Calculated properties

cobalt metal in Fm-3m, Ti_Co-C_i pair, 108-site supercell, 3.92 Å apart, sharing 1 host neighbour, C beside 6 Co
functional: RPBE on rescaled r²SCAN geometries
remark: not checked against measurements
E_bind (> 0 attractive, < 0 repulsive): -0.020 eV

trigonal yttrium oxide fluoride, Fe-for-Y substitution
functional: r²SCAN with HSE06 band edges
remark: less sure for a partly filled d or f shell; the carriers may be the host's own; a charge may not be stable; the host's gap may be too narrow; this method missed its lab check
ε(+3/+2) − Ev: 0.43 eV
Ec − ε(+3/+2): 6.21 eV
ε(+2/+1) − Ev: 1.00 eV
Ec − ε(+2/+1): 5.64 eV

aqueous-phase F⁻-induced B–O cleavage of the borosilicate glass model BF2–OSi(OH)3, 3 further explicit waters, etchant at 1 mol/L, associative path
functional: ωB97M-V/SMD//B3LYP-D4
remark: this method missed its lab check; no saddle was found, so a constrained structure stands in for it
E_elec rel. to isolated reactants (TS1, B-O formation/H transfer): -67.1 kJ/mol

the third transition state in the aqueous cleavage of the Nb-N bond of NbO(OH)2-NHNbO(OH)2 (a cluster model of the oxidised surface of a nitride of Nb) by HF2⁻, 3 further explicit waters, etchant at 1 mol/L, a path on which the metal first binds the new group; at this point: Nb-N breaks
functional: ωB97M-V/SMD//B3LYP-D4
remark: the vibrations don't confirm a saddle
Nb–N(leaving group) Wiberg bond index: 0.03
IAO-derived charge of the niobium center: 1.89 e
IAO partial charge of the leaving nitrogen atom: -0.90 e

ferroelectric lithium metaniobate in R3c, Rh-for-Nb substitution
functional: DD-RSH-CAM
emission bandwidth at 300 K for electron capture by a center of charge -1: 0.76 eV

slab model of the orthorhombic Pbcn Hf0.5Zr0.5O2 (100) surface (free-standing, 6 cation layers), indexed on a 4.9 × 5.7 × 5.2 Å cell, Hf and Zr in alternate planes, with 1 × (O replaced by NH) on each face per 30 Å² cell
functional: r²SCAN+rVV10
remark: not checked against measurements; it may have no barrier to the lower form; only metastable
expansion (+) or contraction (−) of the 1–2 cation layer spacing relative to bulk (numbering starts at the outermost layer, both faces averaged): -9.9 %
expansion (+) or contraction (−) of the 2–3 cation layer spacing relative to bulk (numbering starts at the outermost layer, both faces averaged): 1.8 %
expansion (+) or contraction (−) of the 3–4 cation layer spacing relative to bulk (numbering starts at the outermost layer, both faces averaged): -0.8 %

Mn dopant at the coincidence-site-lattice interface between Rh(111) and two stacked graphene sheets, one solute atom per 0.81 nm², matched at 13:16 surface cells, rotated by 13.9°, graphene strained by -1.6% and -1.6%
functional: r²SCAN+rVV10
remark: the same calculation in r2SCAN missed its lab check; an idealized interface, with no sites tried inside the graphene; the host has moments that may be an artifact
solute-induced change in the work of separation per solute atom in the Rice-Wang model, solute on the Rh side after fracture (negative = embrittling): -0.03 eV
segregation-induced change in ideal work of fracture per unit area, solute ending up on the Rh fracture surface: -0.01 J m-2

Sn-for-Si substitution at the (112)[1-10] symmetric tilt grain boundary in WSi2 with the C11b structure, one solute atom per 0.82 nm²
functional: RPBE
remark: not checked against measurements
solute-induced change in the work of separation per solute atom in the Rice-Wang model, lowest-energy site on either fracture surface (negative = embrittling): -1.40 eV

InGaZnO4 (amorphous, 6.9 surface OH per nm²), surface O atom (bonded to Ga and In, and to Sn of the adsorbate; 1.2 Å below the adsorbate-free surface's top heavy atom) beside the adsorbed product of the step O-SnMe3* + H2O → O-SnMe2(OH)* + CH4 (earlier: SnMe4 binds at O-H and loses Me as CH4), coverage 0.86 per nm²
functional: HSE06 ΔSCF on r²SCAN+rVV10 geometries
remark: its lab check passed, but had no case like this; one small patch, and a learned potential made the glass; the surface is metastable, as it has a lower form; the product may have lower forms
BE(O 1s) relative to E_vac of the surface prior to adsorption (single-line experimental calibration): 535.89 eV
O 1s relative binding energy (substrate line set to zero): 1.36 eV

a-InGaO (In:Ga = 3:1), O atom (bonded to 2 In and 1 Ga; 2.65 Å from the defect) at an O vacancy holding two H (charge 0; as two H on metals; the missing O was bonded to 2 In and 2 Ga; nearest metals Ga at 1.8 Å, In at 2.3 Å, Ga at 2.5 Å, In at 2.6 Å and Ga at 3.5 Å)
functional: r²SCAN
remark: such values missed their lab check; a learned potential made the glass
¹⁷O QCC (C_Q): 5.98 MHz
quadrupolar asymmetry parameter ηQ: 0.27

F-covered Si(100)-p(2×1) with all dimers doubly occupied (one F per dimer Si), Ta atom (bonded to 5 N, and to F of the surface) of intact adsorbed Ta(NMe2)5, coverage 0.85 per nm²
functional: HSE06 ΔSCF on r²SCAN+rVV10 geometries
remark: not checked against measurements; at best metastable, as a reacted form is lower; less sure for a transition metal in a compound
ΔEB(Ta 4f7/2) relative to Ta bonded to 5 N in gas-phase PDMAT: 1.47 eV

hydroxyl-covered monoclinic HfO2(001) with a bridging OH density of 7.6 × 10¹⁴ cm⁻², surface Hf atom (bonded to 6 O, and to C of the adsorbate; 1.2 Å below the adsorbate-free surface's top heavy atom) beside intact adsorbed HfCp(NMe2)3, coverage 0.95 per nm²
functional: r²SCAN ΔSCF on r²SCAN+rVV10 geometries
remark: its lab check passed, but had no case like this; partly dissociated, with a bond stretched by over 18%; at best metastable, as a reacted form is lower; less sure for a transition metal in a compound
Hf 4f7/2 relative binding energy (substrate line set to zero): -0.31 eV
initial-state Hf 4f7/2 chemical shift referenced to the substrate signal: -0.30 eV
final-state relaxation term in BE(Hf 4f7/2) − BE(substrate Hf 4f7/2): -0.01 eV

AlH3* dissociating to AlH2* + H* on Al/Cu-terminated θ-CuAl2(101)
functional: harmonic transition-state theory on r²SCAN+rVV10//rev-vdW-DF2
remark: the same calculation in rev-vdW-DF2 missed its lab check on barriers
log10 of the rate constant of the forward reaction in s⁻¹ at 200 °C: 11.8
log10 of the rate constant of the forward reaction in s⁻¹ at 300 °C: 12.0
log10 of the rate constant of the forward reaction in s⁻¹ at 400 °C: 12.1
common logarithm of the rate constant of the back reaction in s⁻¹ per site, at 300 °C and unit coverages: 9.2
reactive sticking coefficient at 300 °C (log10): 0.0

rearranged form of bare monoclinic ZrO2(001), after replacing 11.2 O per nm² by S, 1.07 nm² cell
functional: HSE06//r²SCAN+rVV10
remark: a rebuilt layer, which a real surface needn't reach
shift of the vacuum level from the unmodified surface, relative to the potential deep in the slab: 0.44 eV

bixbyite In2O3 in Ia-3, Mg on In's site next to a vacancy of In, in its lowest form at each charge
functional: HSE06
remark: the supercell may bias an open shell's anisotropy; not checked against measurements
lowest (most negative or least positive) strain derivative of the formation energy among defect orientations, (001) biaxial tension, charge state -1, Fermi level at the valence band maximum: -28 meV/%
biaxial strain coefficient of the defect formation energy ((001) plane, tensile positive), highest value over all orientations, charge state -1, Fermi energy at the valence-band edge: 57 meV/%
strain derivative of the defect formation energy for uniaxial stress along [110] (tensile strain positive), charge state -1, EF at the VBM, minimum over defect orientations: -42 meV/%
strain coefficient of the formation energy (tension positive) for uniaxial loading along [110] with free lateral relaxation, most positive over orientations, charge -1, Fermi level at EV: 80 meV/%

Bi_3 on single-layer MoTe2, lowest form found, unreacted with the surface
functional: r²SCAN+rVV10
remark: this method missed its lab check
Eb/n relative to isolated adatoms (positive = attractive): 1.36 eV
energy required to detach a single atom from the cluster onto the bare surface as an isolated adatom: 2.12 eV
average energy per atom needed to remove all atoms of the cluster from the surface to vacuum as free atoms: 1.73 eV

Si–N bond cleavage by aqueous HF2⁻ in the silicon nitride cluster model SiF3-NHSiH3, 6 further explicit waters, etchant at 1 mol/L, associative path
functional: PBE0-D3(BJ)/SMD//B3LYP-D4
remark: this method missed its lab check
ΔG (separated reactants → TS4, Si–F bond forms, T = 25 °C): 21.7 kJ/mol
Gibbs free energy change from the separated reactants to the fourth intermediate (an adduct) at 25 °C: -40.4 kJ/mol
ΔG_TS5 vs. separate reactants (Si-N breaking, H transfer, 25 °C): -15.9 kJ/mol
G_rel of the product complex (25 °C, reference: infinitely separated reactants): -46.7 kJ/mol

the reaction CH3OH* → CH3O* + H* on Mo(321) precovered with 10.8 F per nm², 1.11 nm² cell
functional: harmonic transition-state theory on optB88-vdW//rev-vdW-DF2
remark: the same calculation in rev-vdW-DF2 missed its lab check on clean surfaces' barriers; any barrier to entering the layer is left out
log10 of the reactive sticking coefficient at 300 °C, neglecting site blocking by the layer: -2.2

h-BN-like ZnO with 25% Be substitution on the cation sublattice, layers constrained to be planar, clamped to the wurtzite phase's (0001) plane at 0% biaxial strain, one quasi-random Zn36Be12O48 cell
functional: PBEsol
remark: not checked against measurements
energy relative to the wz film: 231.3 meV per formula unit

osmium monosilicide in Pm-3m, unsupported (111) film with a thickness of 0.76 nm, made, 9 atomic layers, both faces Si-terminated, 300 K, current along [10-1]
functional: PBEsol on rescaled r²SCAN geometries
remark: not checked against measurements
ballistic electrical conductance per unit transverse length: 6.47 G₀/nm
area-normalized ballistic conductance: 0.657 ×10¹⁵ S/m²
ballistic conductance per unit area relative to bulk: 1.40
σ/σ_bulk in the constant relaxation time approximation with τ = τ_bulk: 0.738

4H-SiC in P63mc, S on C's site, 4H polytype, charge 0, Cs symmetry, atom: the defect's S, with 4 Si as neighbours
functional: r²SCAN
Einstein wavenumber ν̃_E in the stiffest direction with the remaining atoms held fixed: 416 cm⁻¹
Einstein-oscillator wavenumber ν̃_E for one atom vibrating along its second-stiffest axis in an otherwise rigid lattice: 413 cm⁻¹
single-atom vibrational frequency in the softest direction with all other atoms frozen: 334 cm⁻¹

bare (100)-oriented MgO surface, ordered monolayer of the carboxylic acid C13H26O2 (R-COOH → RCOO* + H*, R = dodecyl, H* on a surface anion), 3.79 molecules per nm², 1 per cell
functional: BEEF-vdW on rev-vdW-DF2 geometries
remark: not checked against measurements
reaction energy per molecule relative to the uncoated surface and gas-phase molecules (negative = favorable): -1.99 eV

silicon vacancy (V_Si) in the vicinity of the Si(001)-Si2N2O interface, 2.1 Å into the Si from interface 2, at a site bonded to 4 Si
functional: HSE06
remark: one site in one model; this method missed its lab check
a_iso (29Si, atom with the most spin, q = +1): -221.0 MHz

SiCl2F2 adsorbed on Si/Ti-terminated Ti5Si3(0001)
functional: rev-vdW-DF2
remark: the program warned about an electronic state
nearest surface Ti distance from adsorbate Si: 2.68 Å
nearest surface Ti distance from adsorbate F: 2.08 Å
nearest surface Ti distance from adsorbate Cl: 2.36 Å
maximum F-Si bond length within the adsorbate: 1.75 Å
maximum Si-Cl bond length within the adsorbate: 2.54 Å

InAl3As4 in P-43m, Br-for-As substitution, an ordered alloy
functional: r²SCAN with HSE06 band edges
highest stable charge q: 2 e
lowest stable net charge: 0.00 e

a C vacancy with 2 N in place of 2 Si beside it near the interface of SiO2 on the polar faces of 4H-SiC, 3.8 Å into the 4H-SiC from interface 1, the Si face, (0001), of 4H-SiC against SiO2
functional: HSE06
remark: one site in one model; the defect moves or rebonds away from this site; this method missed its lab check
isotropic hyperfine constant a_iso for C-13 on the atom carrying the most spin, charge state -3: 115.6 MHz

a single Zr adatom on Rh(110)
functional: transition-state theory on PBEsol
remark: the same calculation in r2SCAN+rVV10 missed its lab check on barriers; the adatom is metastable, as it's lower once it enters or rearranges the surface; the prefactor is assumed, and may be tenfold off
surface exchange rate per path for the adatom at 25 °C: 29000 s⁻¹
surface exchange rate per path for the adatom at 100 °C: 1e+06 s⁻¹
surface exchange rate per path for the adatom at 250 °C: 5.8e+07 s⁻¹
surface exchange rate per path for the adatom at 400 °C: 5.5e+08 s⁻¹

amorphous In-Zn oxide (In:Zn = 1:1), O atom (bonded to 3 In and 1 Zn; 3.62 Å from the defect) at interstitial H (charge +1; as a hydroxyl; nearest metals In at 2.6 Å, In at 2.7 Å, In at 2.7 Å, In at 2.8 Å and In at 2.9 Å)
functional: r²SCAN
remark: not checked against measurements; a learned potential made the glass; without the cell's charged background, about 0.2 eV higher per unit of positive charge; with the core hole its sign may differ
O 1s BE shift (initial state only) vs. mean O BE of the defect-free film: 0.16 eV
O 1s BE shift (initial state only, same atom, defective minus pristine): 0.09 eV

reaction Ni(iPr-amd)2* → Ni(iPr-amd)* + iPr-amd* on Al/Ni-terminated NiAl(110) precovered with 3.0 C2H5 per nm², 1.64 nm² cell, iPr-amd: N,N'-diisopropylacetamidinate
functional: harmonic transition-state theory on rev-vdW-DF2
remark: this method missed its lab check on clean surfaces' barriers; the surface itself rearranges; any barrier to entering the layer is left out; DFT didn't follow the whole path; may be too fast, as any rise to the separated fragments isn't counted
log10 of the reactive sticking coefficient at 300 °C, neglecting site blocking by the layer: -2.1

Ge4Se3S in P-1, interstitial Mg, an ordered alloy, in the growth that favours it most, with chemical potentials relative to the elements of -2.93 eV for Mg
functional: r²SCAN+rVV10 with HSE06 band edges
remark: a lower state may be missing; not checked against measurements
E_form at the VBM (q = +2): 1.49 eV
E_form at the VBM (q = +1): 2.36 eV
formation energy for EF in the middle of the band gap: 2.94 eV

interstitial N in the subsurface of Co/Si-terminated CoSi(100), the most weakly bound atom of an adsorbed layer of 10.3 N atoms/nm² (8 per cell), with the others left on the surface, most stable site 2.15 to 4.3 Å deep
functional: r²SCAN+rVV10 on rescaled rev-vdW-DF2 geometries
remark: the same calculation in rev-vdW-DF2 missed its lab check on pure metals; the slab may have a lower magnetic state; a whole plane shifted sideways, so it may depend on the slab's size; metastable, as a structure with a displaced host atom lies over 1 eV lower; reference state: metastable, as a structure with another adatom moved lies over 1 eV lower
energy with respect to surface-adsorbed N: 2.11 eV

In-Ga-Zn oxide (amorphous, 2:3:1 metal atomic ratio), Ga atom (neighbours O at 1.82, 1.89 and 1.91 Å; H at 1.57 Å; nearest metal In at 2.96 Å; 1.57 Å from the defect) at an O vacancy holding one H (charge -1; as H on metal; the missing O was bonded to 2 In, 1 Ga and 1 Zn; nearest metals In at 2.1 Å, Zn at 2.1 Å, Ga at 2.3 Å, In at 2.9 Å and Ga at 3.4 Å)
functional: HSE06 ΔSCF on r²SCAN geometries
remark: not checked against measurements; a learned potential made the glass; it may ionize in a larger cell; metals trap two of the electrons, and in HSE06 such forms are almost never as stable as charge +1; without the cell's charged background, about 0.2 eV higher per unit of positive charge
Ga 2p core-level binding energy shift relative to the Ga average in the defect-free film: -0.36 eV